First-principles data

RPBE on r2SCAN geometries predicts that Mn migration by the vacancy mechanism in W2C (space group P-31m) (on W's site, paired with a vacancy of W) has a magnetic moment of the manganese atom in the minimum-energy configuration of 2.49 μ_B. PBEsol on r2SCAN geometries gives Mn diffusing by the vacancy mechanism in tetragonal N3Nb4 (space group I4/mmm) (substitutional on the Nb site, paired with V_Nb) a m_Mn at the TS of 2.20 μ_B.